Calculated properties

compound  case  functional  shortest Sr-C bond distance [Å]  distance from Sr to its farthest bonded C neighbor [Å]
gaseous bis(cyclopentadienyl)strontium (SrCp2)  Sr atom (bonded to 10 C), isolated molecule  r2SCAN+rVV10  2.77  2.79